Simulation summary

thermal Ti(CH₃)Cl₃/SiHCl₃/H₂ ALD of TiSi₂ on C54-TiSi₂(131) with Si/Ti termination (a < b < c setting), doses: 10 Pa for 2 s then 100 Pa for 10 s then 100 Pa for 10 s, with 5 s purges; a mean-field microkinetic model on RPBE//rev-vdW-DF2 (worse than guessing on published processes) (remark: this model missed its lab check; growth from the precursor alone may be false; the model has no sink for the precursor's carbon, so any that stays limits growth; some by-products' volatility is assumed; saturation is unsure, as dense layers rebuild the surface; self-limited growth; the amount may depend on the film's assumed reach); net Si growth per cycle (300 °C): 0.83 atoms/nm²; net Ti growth per cycle (300 °C): 0.54 atoms/nm²